Computed values

At the collision-limit rate theory on ωB97M-V//ωB97X-D3(BJ) level, the ligand redistribution Hf(CH₃O)₄(g) + BH₃(g) → HfH(CH₃O)₃(g) + BH₂OCH₃(g) (remark: not checked against measurements; no saddle was found, and the real rate may be far lower; the pair may be trapped as a complex) shows a log10 of an upper limit on the rate constant (cm³ molecule⁻¹ s⁻¹) at 100 °C in the high-pressure limit of -9.3, a log10 of an upper limit on the rate constant (cm³ molecule⁻¹ s⁻¹) at 200 °C in the high-pressure limit of -9.2, a log10 of an upper limit on the rate constant (cm³ molecule⁻¹ s⁻¹) at 300 °C in the high-pressure limit of -9.2 and a log10 of an upper limit on the rate constant (cm³ molecule⁻¹ s⁻¹) at 400 °C in the high-pressure limit of -9.1.
At the ωB97X-D3(BJ) level, the transition state of the gas-phase oxidative addition Ru(C2H5)Cp(CO) + CH4 → RuH(C2H5)(CH3)Cp(CO) (step 2 of 2 on the singlet surface) shows an interatomic distance R(C-H) for the bond cleaved during the reaction of 1.59 angstrom, a C-H Mayer bond order (bond broken by the reaction) of 0.27, a separation of the ruthenium and carbon atoms between which the reaction forms a bond of 2.19 angstrom, a bond order (Mayer) of the Ru–C bond formed on going from reactants to products of 0.72, a separation of the ruthenium and hydrogen atoms between which the reaction forms a bond of 1.57 angstrom and a bond order (Mayer) of the Ru–H bond formed on going from reactants to products of 0.64.
At the ωB97M-V//ωB97X-D3(BJ) level, the gas-phase dissociative ionization e⁻ + GeMe3(SiH3) → GeMe2(SiH3)⁺ + CH3 + 2 e⁻ (remark: not checked against measurements) shows a thermochemical onset at 0 K of 9.74 eV.
At the HISS level, oxygen vacancy in 2:3:1 amorphous In-Ga-Zn oxide (In:Ga:Zn cation ratio) (realization no. 2 of the 174-atom cell) (remark: a learned potential made the glass; not checked against measurements; the highest saddle's energy is only estimated; corrected for the glass's own relaxation) shows a percolation threshold energy for long-range hopping above the most stable site, charge state +2 of 2.27 eV.
At the LDA on r²SCAN+rVV10 geometries level, the 180° domain boundary on (101̄0) in wurtzite Ga₀.₇₅₀Sc₀.₂₅₀N (inversion boundary IDB* with zigzag structure, one sample of random alloy disorder on 216 sites) (remark: not checked against measurements; the path didn't fully converge) shows a mean barrier for uniform one-step translation of the domain wall without kinks or nuclei of 384 mJ/m².
At the rev-vdW-DF2 level, N in place of one Al atom in the top plane of the Al(111) surface (N relaxes off the site) (remark: this method missed its lab check on pure metals; in this small cell a structure with slid planes lies lower) shows a substitution energy E_sub with NH₃ gas minus 3/2 H₂ as the N reservoir and solid Al as the Al reservoir of 0.76 eV and an energy of segregation from the corresponding site 4.7 Å deep to this site (negative if favorable) of -0.04 eV.
According to HSE06-D3(BJ)//r²SCAN+rVV10 with a ωB97M-V cluster correction, the etch step (*Si)2(*SiH)SiF + H2O2(g) → (*Si)2SiF(OH) + *SiH(OH) (H2O2 breaking the Si-Si dimer bond) on Si(100)-(2×1) passivated with one H per dimer atom (two per dimer) (1.18 nm² slab cell) (remark: not checked against measurements) has an adsorption energy of the reactant in the initial state, negative when bound of -0.28 eV.
According to r2SCAN, an O atom (bonded to 3 Ga; 3.77 Å from the defect) at an O vacancy (charge +2; the missing O was bonded to 2 In and 1 Zn; nearest metals In at 2.0 Å, In at 2.1 Å, Zn at 2.8 Å, Zn at 3.5 Å and Ga at 3.6 Å) in amorphous InGaZnO4 (remark: such values missed their lab check; a learned potential made the glass; includes a lasting rearrangement of the glass) has a C_Q(¹⁷O) of 5.88 MHz and a quadrupolar asymmetry parameter η_Q of 0.34.
According to B2GP-PLYP-D3(BJ)//ωB97X-D3(BJ), the electron-attachment-induced fragmentation of vapor-phase CoClBr₂ into CoClBr⁻ and neutral Br (remark: not checked against measurements) has a thermochemical onset at 0 K of -1.58 eV.
At the PBEsol ΔSCF on r²SCAN geometries level, interstitial W in zinc-blende GaAs (F-43m) (charge 0, atom: Ga with 4 As at 2.41 to 2.50 Å and 1 W at 2.56 Å, 2.6 Å from the defect) (remark: such values missed their lab check, which had only other elements; one k-point can split like atoms by about 0.3 eV) shows a Ga 2p core-level shift relative to the perfect crystal of -0.18 eV.
At the RPBE//rev-vdW-DF2 level, the reaction MoCl₅(g) + 5/2 HCHO(g) → Mo(s) + 5/2 CO(g) + 5 HCl(g) (remark: this method missed its lab check, putting depositions too far uphill) shows a ΔE_el for the reaction of 1.36 eV, a reaction free energy ΔG(T = 200 °C, p_i = 1 bar for each gas) of -1.56 eV, a reaction free energy ΔG(T = 300 °C, p_i = 1 bar for each gas) of -2.08 eV and a reaction free energy ΔG(T = 400 °C, p_i = 1 bar for each gas) of -2.60 eV.
According to DLPNO-CCSD(T)/CBS//B3LYP-D4 plus ωB97M-V/SMD solvation, the aqueous cleavage of the In-As bond of In(OH)2(H2O)-AsH2 (a cluster model of InAs) by HCl (3 further explicit waters, etchant at 1 mol/L, its parts already together, a path on which the metal first binds the new group) (remark: this method missed its lab check; includes the metal's uptake of water; the metal may hold too few waters) has a complexation free energy at 25 °C (reactant complex minus separated reactants) of -53.3 kJ/mol, a Gibbs free energy of the first transition state (In-Cl bond formation) relative to the separated reactants at 25 °C of -35.3 kJ/mol, a relative free energy ΔG of IM1 at 25 °C (bond still intact, new ligand other than water at the metal centre, separated reactants taken as zero) of -78.2 kJ/mol, a ΔG of TS2 vs. separated reactants (H transfer, 25 °C) of 29.8 kJ/mol, a ΔG(IM2) relative to isolated reactants (bond unbroken, new metal-bound group other than H₂O, T = 25 °C) of -26.2 kJ/mol and a Gibbs energy ΔG of the In–As bond-breaking transition state TS3 at 25 °C referenced to infinitely separated reactants of -12.0 kJ/mol.
According to ωB97M-V//ωB97X-D3(BJ), gaseous Sb(NMe2) (name: (dimethylamido)antimony) (remark: a ground state's spin is unsure) has a multiplicity of the electronic ground state of 3.
According to r2SCAN, Ag₄Lu (I4/m) has an a of 6.704 angstrom and a unit cell dimension c of 4.142 angstrom. In experiments on it, a = 6.67, c = 4.158 Å (MoNi4 type (D1a), powder).
At the PBEsol (partly with r²SCAN force constants) + T-matrix and Boltzmann transport level, an O substitutional in germanium (off-site O (O_i-vacancy-like), q = -1, spin moment 1 μ_B per defect, n_def = 1×10²⁰ cm⁻³, carrier scattering not included) (remark: the same calculation in r2SCAN missed its lab check on dopants that give free carriers; leaves out scattering by the defect's spin or reorientation; from a small supercell, whose images affect the defect strongly; the host's gap nearly or wholly closes in this functional; rough, as an atom is too loosely held to be harmonic; the force constants are rough; sensitive to a small gap between the defect's levels) shows an average rate of phonon scattering by defects at 0.5 THz from bond-stiffness changes alone of 0.84 ns⁻¹, an average rate of phonon scattering by defects at 1 THz from bond-stiffness changes alone of 31 ns⁻¹, an average rate of phonon scattering by defects at 1.5 THz from bond-stiffness changes alone of 150 ns⁻¹, an average rate of phonon scattering by defects at 2 THz from bond-stiffness changes alone of 100 ns⁻¹, an average rate of phonon scattering by defects at 3 THz from bond-stiffness changes alone of 92 ns⁻¹ and an average rate of phonon scattering by defects at 4 THz from bond-stiffness changes alone of 60 ns⁻¹.
At the PBE0-D3(BJ)//ωB97X-D3(BJ) level, an intermediate species in the vapor-phase ligand exchange of BCl₃ with AlH₃ producing BHCl₂ and AlH₂Cl (in the singlet state, with the new bonds and those yet to be cleaved) (remark: not checked against measurements) shows a relative enthalpy at 298 K (vs. separated reactants) of -107.9 kJ/mol.
According to HSE06-D3//r²SCAN+rVV10, Sn(NMe2)4 adsorbed on Si0.5Ge0.5(100), with OH on each dimer's Si and H on its Ge, on alternate sides of the row (0.82 intact molecules per nm²) (remark: not checked against measurements; one random arrangement of the alloy; at best metastable, as a reacted form is lower in r2SCAN+rVV10) has an E_slab+ads − E_slab − E_ads,free of -1.19 eV.
According to r²SCAN+rVV10, a Cl atom (bonded to Ta) of intact adsorbed TaCl5 on clean Ir(111) (adsorbate coverage of 0.98 per nm²) has a length of the Cl–Ta bond of 2.33 angstrom and a Δz above the uppermost heavy atom of the adsorbate-free surface of 4.5 angstrom.
At the r2SCAN level, an isolated 1.11 nm thick (0001) slab of molybdenum phosphide (P6̄m2) (7 atomic layers thick, Mo-terminated top and bottom, top side covered with 5.5 ordered O adatoms per nm²) (remark: this method missed its lab check on elements' work functions) shows an electron work function W, mean of the top and bottom sides of 4.50 eV.
At the RPA+rSE@PBEsol//r²SCAN+rVV10 level, MeNH2 adsorbed on fluorinated monoclinic HfO2(-111), with 18.3 F per nm² (0.76 intact molecules per nm²) (remark: not checked against measurements; the surface is metastable, as it has a lower form; a bond of the surface opens) shows an E_slab+ads − E_slab − E_ads,free of -1.62 eV.
According to r²SCAN molecular dynamics, one impact of a neutral 36 eV Ar atom on graphite(0001) surface (incident along the normal, aimed at a point 0.1 Å from the highest C atom, on a line that passes 0.10 Å from C at the top and 1.36 Å from C at the top, slab at 0 K) (remark: one trajectory, not a mean) has a max. Ar depth relative to the highest host atom (positive below, negative above) of -0.46 angstrom, a smallest projectile–C internuclear distance during the collision of 1.37 angstrom and a largest kinetic energy acquired by a recoiling C atom of the target of 7.69 eV.
According to ωB97X-D3(BJ), gaseous ReOF2 (name: difluorooxorhenium) has a d(Re–O) of 1.646 angstrom, a rhenium–fluorine distance (centre to ligand) of 1.845 angstrom, a F–Re–F interatomic angle of 118 degrees and a F–Re–O interatomic angle of 121 degrees.
At the scalar-relativistic Hartree-Fock level, an isolated pair of neutral Mn and Kr atoms (lowest electronic state found, relative to the separate atoms) (remark: not checked against measurements) shows an energy relative to the separated atoms at R = 1.2 Å of 58.07 eV, an energy relative to the separated atoms at R = 1.3 Å of 40.58 eV, an energy relative to the separated atoms at R = 1.4 Å of 28.57 eV, an energy relative to the separated atoms at R = 1.5 Å of 20.40 eV, an energy relative to the separated atoms at R = 1.6 Å of 14.76 eV and an energy relative to the separated atoms at R = 1.8 Å of 7.896 eV.
At the DD-RSH-CAM level, a substitutional Y impurity at the Sb site in orthorhombic antimony(III) selenide (Pnma) (4c site, 6-fold coordinated by selenium, average site–Se distance 2.95 Å) (remark: the carriers may be the host's own; a charge may not be stable) shows a (2+/0) defect level above the top of the valence band of 0.29 eV, a (2+/0) defect level below the bottom of the conduction band of 1.11 eV, a (0/2-) defect level above the top of the valence band of 1.31 eV and a (0/2-) defect level below the bottom of the conduction band of 0.09 eV.